Relaxed structures from a DFT study of interstitial H at the Al core of the 90° Shockley partial in AlAs (F-43m)

They can include metastable forms and reference structures, such as a clean host or a free molecule. Learned potentials proposed many of the starting structures, and made any amorphous part.

The defect in the dipole's cell (Al288As288H, charge +1), relaxed in r2SCAN:
577
Lattice="19.6482 -19.728 0.0167 22.0094 19.728 -0.0284 0 0 16.0645" pbc="T T T"
Al 22.726 -16.019 0.012
As 15.679 -13.557 0.01
Al 18.006 -12.732 0.01
As 10.99 -10.266 0.023
As 17.978 -10.269 0.008
Al 20.301 -9.449 0.006
As 20.342 -6.986 0.007
As 27.229 -7 0.004
Al 8.606 -6.151 0.019
Al 15.721 -6.151 0.002
Al 22.661 -6.159 0.004
Al 29.538 -6.217 0.024
As 36.276 -3.799 -0.007
As 8.51 -3.693 0.019
As 22.796 -3.695 0.001
As 29.605 -3.75 0.019
Al 3.812 -2.866 0.01
Al 18.22 -2.869 0.002
As 18.589 -0.427 -0.004
Al 1.102 0.419 0.006
Al 7.858 0.472 0.009
As 35.473 2.832 0.009
As 21.201 2.877 -0.003
Al 23.53 3.715 -0.006
Al 37.798 3.709 -0.015
Al 16.69 3.757 0.001
As 30.653 6.117 0.039
As 16.755 6.198 0.009
As 23.637 6.173 0
Al 19.053 7.002 0.002
Al 25.967 6.988 0.006
Al 32.99 6.972 0.004
As 12.155 9.421 -0.009
As 19.068 9.453 0.007
As 25.999 9.451 0.001
Al 14.458 10.215 0.03
Al 21.368 10.282 -0.003
Al 28.325 10.272 0.013
As 21.324 12.742 -0.007
As 28.294 12.738 -0.004
Al 16.72 13.48 -0.002
Al 23.631 13.567 -0.011
As 23.512 16.027 -0.025
Al 18.882 16.828 -0.023
As 3.447 -0.416 0.06
Al 30.637 3.635 0.1
As 14.429 12.661 0.075
Al 31.921 -3.021 0.232
Al 13.979 0.619 0.258
As 32.477 -0.613 0.745
Al 11.705 0.632 1.496
As 34.778 -0.619 1.749
As 12.282 -3.608 1.896
As 28.854 -0.475 1.943
Al 24.38 0.43 1.935
As 10.971 2.949 1.942
As 16.975 -16.843 2.011
Al 19.288 -16.013 2.016
As 19.172 -13.556 2.015
As 26.062 -13.515 1.991
Al 14.478 -12.761 2.02
Al 21.482 -12.734 2.014
As 14.476 -10.279 2.015
As 21.451 -10.275 2.011
As 28.338 -10.279 1.997
Al 30.652 -9.525 2.011
Al 9.829 -9.407 2.037
Al 16.814 -9.448 2.018
Al 23.756 -9.444 2.013
As 30.643 -7.091 2.016
As 16.858 -6.978 2.023
As 23.789 -6.988 2.01
As 9.842 -6.914 2.027
Al 19.197 -6.16 2.016
Al 26.099 -6.185 2.008
Al 12.2 -6.091 1.969
As 5.029 -3.672 2.027
As 19.336 -3.697 2.021
As 26.198 -3.722 2.002
Al 35.149 -3.051 2.018
Al 21.676 -2.858 2.005
Al 28.504 -2.934 2.018
Al 14.723 -2.82 1.994
As 22.03 -0.409 1.986
Al 4.641 0.426 2.048
Al 17.556 0.412 2.034
Al 39.32 0.433 1.965
As 4.222 2.87 1.998
As 17.771 2.871 2.009
As 24.699 2.879 1.993
Al 34.197 3.587 2.02
Al 20.075 3.707 2.009
Al 27.064 3.682 2.003
Al 6.475 3.771 1.978
Al 13.243 3.81 1.979
As 34.149 6.084 2.003
As 13.3 6.239 2.01
As 20.181 6.165 2.01
As 27.143 6.151 2.01
Al 8.714 7.01 1.96
Al 15.61 6.991 2.017
Al 22.49 7 2.009
As 15.614 9.433 2.034
As 29.515 9.446 2.022
As 22.523 9.462 2.008
Al 17.91 10.253 2.016
Al 24.839 10.289 2.009
As 17.868 12.706 2.017
As 24.81 12.754 2.001
Al 20.157 13.547 2.002
Al 27.13 13.589 2.007
As 20.037 16.006 1.986
Al 22.323 16.849 1.982
As 21.991 19.304 1.977
Al 32.933 -6.311 2.124
Al 7.352 -2.804 2.061
As 15.277 -0.42 2.066
Al 29.488 6.961 2.051
As 7.036 -0.344 2.155
As 31.767 2.783 2.155
As 32.89 -3.874 2.267
Al 31.082 0.412 2.479
As 11.836 -0.41 3.747
Al 11.202 -2.779 3.949
As 38.113 -0.425 3.914
Al 27.707 0.417 3.898
Al 35.736 0.417 3.885
As 20.439 -16.851 4.021
Al 22.737 -16.021 4.026
As 15.677 -13.566 4.022
As 22.627 -13.565 4.02
Al 18.003 -12.738 4.021
Al 24.923 -12.735 4.017
As 10.993 -10.278 4.037
As 17.98 -10.277 4.021
As 24.883 -10.286 4.017
Al 20.302 -9.454 4.019
Al 27.188 -9.497 4.01
Al 13.32 -9.411 4.02
As 27.186 -7.057 4.016
As 20.345 -6.993 4.018
As 13.345 -6.923 4.006
Al 29.5 -6.342 4.025
Al 22.66 -6.16 4.016
Al 15.703 -6.127 4.03
Al 8.684 -6.015 4.036
As 29.492 -3.921 4.009
As 36.283 -3.775 4.048
As 15.812 -3.659 4.043
As 22.79 -3.701 4.011
As 8.714 -3.493 4.039
Al 3.789 -2.874 4.025
Al 18.196 -2.853 4.027
Al 25.108 -2.877 4.006
As 3.444 -0.422 4.007
As 25.407 -0.422 3.976
Al 1.121 0.424 3.991
Al 20.931 0.424 4.026
As 28.216 2.84 4.033
As 14.329 2.866 3.969
As 21.214 2.877 4.013
As 35.451 2.859 4.008
As 7.564 3.016 3.996
Al 16.63 3.69 4.01
Al 23.543 3.712 4.004
Al 37.793 3.701 3.985
Al 9.861 3.8 3.97
As 16.725 6.147 4.023
As 9.857 6.239 3.966
As 23.652 6.176 4.011
Al 12.157 7.021 4.013
Al 19.029 6.973 4.017
Al 25.98 7.002 4.015
Al 32.991 6.959 4.019
As 19.055 9.429 4.019
As 12.15 9.455 4.019
As 26.024 9.474 4.013
Al 14.465 10.207 4.049
Al 21.356 10.268 4.016
Al 28.354 10.318 4.022
As 21.315 12.729 4.01
As 28.361 12.807 4.009
Al 16.721 13.496 4.033
Al 23.62 13.557 4.006
As 23.496 16.015 3.992
Al 18.879 16.849 3.985
As 18.59 -0.411 4.079
Al 14.131 0.394 4.059
As 30.649 6.109 4.083
As 14.448 12.642 4.092
Al 30.623 3.628 4.151
Al 31.703 -3.047 4.27
Al 8.055 0.62 4.257
As 31.19 -0.627 4.804
Al 10.366 0.608 5.393
As 28.879 -0.62 5.78
As 34.807 -0.483 5.926
Al 39.296 0.421 5.931
As 10.981 2.938 5.948
As 16.953 -16.853 6.023
Al 19.273 -16.023 6.027
As 19.162 -13.564 6.031
As 26.06 -13.521 6.036
Al 14.514 -12.725 6.032
Al 21.475 -12.741 6.029
As 14.495 -10.256 6.023
As 21.442 -10.282 6.029
As 28.338 -10.275 6.021
Al 23.747 -9.454 6.021
Al 30.647 -9.503 6.045
Al 9.83 -9.407 6.043
Al 16.828 -9.441 6.028
As 16.872 -6.979 6.025
As 23.774 -7.001 6.026
As 9.842 -6.912 6.04
Al 19.207 -6.161 6.027
Al 26.084 -6.214 6.025
Al 12.192 -6.07 6.03
As 26.159 -3.762 6.023
As 5.006 -3.703 6.023
As 19.346 -3.703 6.023
As 12.256 -3.581 6.037
Al 28.467 -3.04 6.006
Al 21.684 -2.863 6.023
Al 35.125 -2.947 6.038
Al 7.316 -2.809 6.027
As 22.047 -0.417 6.027
Al 24.363 0.442 6.004
As 4.213 2.877 6.022
As 17.751 2.868 6.022
As 24.684 2.889 6.02
Al 13.27 3.731 5.983
Al 20.068 3.697 6.017
Al 27.036 3.706 6.019
Al 6.482 3.76 6.027
As 13.292 6.181 6.004
As 20.176 6.158 6.023
As 27.135 6.169 6.029
As 34.197 6.161 6.026
Al 8.713 7.01 5.985
Al 15.596 6.972 6.031
Al 22.488 6.99 6.019
As 22.519 9.452 6.021
As 29.512 9.463 6.036
Al 17.909 10.236 6.028
Al 24.836 10.276 6.02
As 17.876 12.687 6.029
As 24.8 12.738 6.012
Al 20.157 13.551 6.015
Al 27.119 13.569 6.01
As 20.035 16.014 5.996
Al 22.323 16.855 5.997
As 21.998 19.314 5.963
As 30.641 -7.065 6.054
Al 32.942 -6.302 6.111
Al 14.674 -2.799 6.069
As 6.746 -0.408 6.077
Al 4.471 0.417 6.052
Al 17.407 0.42 6.077
Al 34.275 3.697 6.051
Al 29.476 6.984 6.066
As 15.61 9.418 6.053
As 32.908 -3.861 6.198
As 15.029 -0.355 6.194
As 31.944 2.834 6.174
Al 32.595 0.455 6.489
As 10.207 -0.414 7.679
Al 10.836 -2.794 7.941
Al 27.946 0.421 7.916
Al 35.962 0.398 7.886
As 20.425 -16.853 8.037
Al 22.721 -16.019 8.037
As 15.679 -13.558 8.044
As 22.627 -13.558 8.037
Al 18.005 -12.732 8.042
Al 24.914 -12.693 8.025
As 17.978 -10.269 8.041
As 24.895 -10.246 8.031
Al 27.206 -9.452 8.025
Al 13.327 -9.433 8.034
Al 20.301 -9.448 8.038
As 13.371 -6.96 8.013
As 20.342 -6.986 8.04
As 27.228 -6.999 8.035
Al 15.722 -6.152 8.036
Al 22.661 -6.158 8.036
Al 8.608 -6.131 8.048
As 36.276 -3.799 8.025
As 8.515 -3.673 8.045
As 15.858 -3.694 8.033
As 22.796 -3.694 8.034
Al 3.806 -2.868 8.037
Al 18.22 -2.87 8.036
Al 25.119 -2.864 8.025
As 18.602 -0.429 8.03
As 25.565 -0.417 7.954
As 38.264 -0.435 7.972
Al 1.085 0.418 8.035
Al 7.918 0.412 8.043
Al 20.916 0.426 8.016
As 35.473 2.831 8.042
As 7.622 2.883 8.007
As 21.203 2.877 8.028
As 28.246 2.861 8.005
As 14.409 3.022 8.018
Al 23.532 3.716 8.027
Al 37.797 3.709 8.017
Al 9.878 3.767 7.96
Al 16.697 3.762 8.034
As 9.855 6.208 7.987
As 16.758 6.202 8.04
As 23.639 6.174 8.032
Al 12.161 6.984 8.011
Al 19.055 7.004 8.034
Al 25.968 6.989 8.038
Al 32.99 6.972 8.037
As 12.155 9.422 8.023
As 19.068 9.454 8.039
As 26.001 9.452 8.033
Al 21.368 10.282 8.03
Al 28.327 10.277 8.044
As 21.322 12.741 8.025
As 28.298 12.743 8.026
Al 16.72 13.48 8.03
Al 23.628 13.565 8.02
As 23.507 16.024 8.007
Al 18.882 16.828 8.009
As 10.99 -10.267 8.055
Al 29.538 -6.217 8.055
As 29.605 -3.749 8.051
As 3.419 -0.421 8.082
Al 30.637 3.635 8.132
As 30.653 6.117 8.072
Al 14.458 10.216 8.061
As 14.429 12.662 8.107
Al 31.922 -3.021 8.264
Al 14.011 0.622 8.269
As 32.478 -0.612 8.777
Al 11.672 0.605 9.337
As 34.779 -0.619 9.782
As 12.261 -3.587 9.893
As 16.974 -16.844 10.044
Al 19.285 -16.013 10.047
As 19.171 -13.556 10.047
As 26.058 -13.514 10.018
Al 21.482 -12.733 10.044
As 14.477 -10.278 10.049
As 21.451 -10.275 10.044
As 28.335 -10.271 10.029
Al 30.652 -9.523 10.042
Al 23.756 -9.444 10.042
As 30.643 -7.09 10.049
As 23.789 -6.988 10.042
Al 19.197 -6.16 10.049
Al 26.099 -6.184 10.04
Al 12.194 -6.072 9.986
As 26.198 -3.722 10.034
Al 21.676 -2.858 10.039
Al 14.71 -2.819 10.02
As 28.854 -0.474 9.975
As 22.031 -0.409 10.023
Al 24.381 0.43 9.969
Al 39.317 0.432 10
As 4.213 2.873 10.025
As 10.967 2.921 9.967
As 17.776 2.871 10.04
As 24.699 2.879 10.025
Al 20.079 3.708 10.041
Al 27.064 3.683 10.036
Al 6.468 3.772 9.976
Al 13.236 3.798 10.003
As 34.15 6.084 10.036
As 13.296 6.231 10.037
As 20.182 6.165 10.042
As 27.144 6.151 10.042
Al 8.706 7.021 9.981
Al 15.608 6.988 10.047
Al 22.491 7 10.041
As 22.522 9.462 10.04
Al 17.909 10.252 10.048
Al 24.839 10.287 10.04
As 17.867 12.705 10.049
As 24.807 12.752 10.032
Al 20.156 13.546 10.034
Al 27.127 13.586 10.035
As 20.036 16.005 10.019
Al 22.322 16.848 10.014
As 21.987 19.304 10.014
Al 14.479 -12.761 10.053
Al 9.829 -9.404 10.067
Al 16.814 -9.448 10.051
As 16.858 -6.978 10.057
As 9.842 -6.91 10.053
As 5.021 -3.677 10.056
As 19.335 -3.697 10.055
Al 35.15 -3.051 10.051
Al 28.504 -2.934 10.05
Al 7.343 -2.806 10.078
As 15.288 -0.422 10.09
Al 4.601 0.426 10.063
Al 17.564 0.411 10.063
Al 34.198 3.587 10.053
Al 29.488 6.962 10.083
As 15.612 9.43 10.065
As 29.516 9.448 10.054
Al 32.934 -6.31 10.157
As 6.971 -0.358 10.154
As 31.767 2.783 10.187
As 32.891 -3.873 10.299
Al 31.083 0.412 10.511
As 11.874 -0.441 11.633
As 38.113 -0.425 11.95
Al 27.707 0.417 11.931
Al 35.736 0.417 11.919
Al 24.92 -12.732 12.042
As 24.882 -10.284 12.048
Al 27.186 -9.493 12.043
Al 13.317 -9.404 12.05
As 27.185 -7.054 12.049
As 13.339 -6.911 12.03
Al 22.661 -6.161 12.048
As 29.492 -3.921 12.041
As 22.79 -3.702 12.044
Al 25.108 -2.878 12.039
Al 11.182 -2.791 11.956
As 3.44 -0.421 12.045
As 25.407 -0.422 12.01
Al 1.117 0.424 12.029
As 14.336 2.873 11.993
As 21.214 2.877 12.046
As 35.451 2.859 12.041
As 7.544 3.054 12.021
Al 16.639 3.693 12.039
Al 23.543 3.712 12.037
Al 37.793 3.701 12.018
Al 9.849 3.837 11.972
As 23.652 6.176 12.044
As 9.856 6.263 11.992
Al 12.165 7.024 12.039
Al 19.03 6.974 12.048
Al 25.98 7.001 12.047
As 26.023 9.474 12.045
Al 21.356 10.269 12.048
As 21.314 12.729 12.042
As 28.358 12.805 12.039
Al 23.62 13.556 12.037
As 23.495 16.015 12.025
Al 18.879 16.849 12.017
As 20.436 -16.851 12.054
Al 22.733 -16.019 12.054
As 15.677 -13.566 12.055
As 22.626 -13.564 12.053
Al 18.004 -12.739 12.054
As 10.993 -10.276 12.067
As 17.981 -10.277 12.054
Al 20.302 -9.454 12.052
As 20.345 -6.994 12.051
Al 29.501 -6.341 12.057
Al 15.701 -6.124 12.062
Al 8.681 -6.021 12.062
As 36.283 -3.775 12.081
As 15.805 -3.655 12.072
As 8.704 -3.497 12.061
Al 3.788 -2.875 12.054
Al 18.192 -2.851 12.059
As 18.584 -0.409 12.116
Al 14.139 0.409 12.068
Al 20.928 0.424 12.062
As 28.217 2.841 12.066
As 16.726 6.149 12.053
As 30.65 6.11 12.115
Al 32.992 6.96 12.051
As 19.055 9.43 12.051
As 12.151 9.457 12.05
Al 14.467 10.208 12.08
Al 28.354 10.316 12.053
As 14.448 12.643 12.124
Al 16.722 13.496 12.065
Al 7.922 0.64 12.21
Al 30.624 3.628 12.183
Al 31.703 -3.046 12.302
As 31.191 -0.627 12.836
Al 10.335 0.813 12.94
As 28.88 -0.62 13.812
Al 28.468 -3.04 14.038
As 34.806 -0.483 13.958
Al 24.362 0.441 14.037
Al 39.297 0.421 13.967
As 10.979 2.944 13.964
Al 13.283 3.731 14.007
As 13.291 6.179 14.035
Al 8.712 7.015 14.022
As 24.801 12.74 14.044
Al 20.158 13.551 14.048
Al 27.12 13.567 14.042
As 20.036 16.014 14.029
Al 22.324 16.856 14.03
As 22.002 19.315 14.004
As 16.955 -16.852 14.056
Al 19.275 -16.023 14.061
As 19.163 -13.564 14.064
As 26.056 -13.504 14.069
Al 14.513 -12.723 14.064
Al 21.476 -12.742 14.063
As 14.493 -10.252 14.053
As 21.443 -10.283 14.062
As 28.338 -10.272 14.054
Al 23.748 -9.455 14.055
Al 30.649 -9.502 14.078
Al 9.83 -9.409 14.074
Al 16.828 -9.44 14.06
As 30.641 -7.065 14.086
As 16.871 -6.977 14.055
As 23.774 -7.002 14.058
As 9.84 -6.914 14.069
Al 32.943 -6.302 14.144
Al 19.207 -6.16 14.058
Al 26.084 -6.214 14.059
Al 12.189 -6.07 14.058
As 26.159 -3.762 14.056
As 5.007 -3.701 14.056
As 19.345 -3.702 14.054
As 12.248 -3.568 14.057
Al 21.683 -2.864 14.055
Al 35.125 -2.947 14.07
Al 7.324 -2.83 14.055
Al 14.675 -2.793 14.1
As 6.772 -0.413 14.101
As 22.045 -0.417 14.061
Al 4.478 0.42 14.083
Al 17.389 0.421 14.11
As 4.208 2.878 14.053
As 17.748 2.867 14.055
As 24.684 2.889 14.053
Al 20.067 3.696 14.05
Al 27.036 3.706 14.051
Al 34.275 3.698 14.084
Al 6.462 3.785 14.055
As 20.175 6.158 14.056
As 27.135 6.169 14.061
As 34.197 6.162 14.058
Al 15.598 6.971 14.063
Al 22.487 6.99 14.051
Al 29.476 6.983 14.098
As 15.609 9.417 14.085
As 22.519 9.452 14.053
As 29.511 9.463 14.068
Al 17.909 10.236 14.061
Al 24.837 10.276 14.052
As 17.876 12.686 14.061
As 32.908 -3.861 14.23
As 14.993 -0.346 14.225
As 31.944 2.834 14.207
Al 32.595 0.455 14.522
H 10.888 -0.019 14.734
Al 27.947 0.421 15.948
Al 35.961 0.398 15.919
As 13.369 -6.955 16.044
Al 10.862 -2.909 16.019
As 10.165 -0.497 16.013
As 25.566 -0.418 15.986
As 38.263 -0.436 16.005
Al 20.909 0.426 16.047
As 7.611 2.919 16.038
As 28.246 2.861 16.038
Al 9.878 3.761 15.999
As 9.859 6.202 16.016
Al 12.165 6.983 16.046
As 20.43 -16.853 16.071
As 22.629 -13.559 16.071
Al 24.914 -12.691 16.067
As 24.895 -10.245 16.066
Al 27.207 -9.453 16.061
Al 13.326 -9.431 16.065
As 15.857 -3.693 16.063
Al 25.119 -2.864 16.058
As 14.398 3.016 16.052
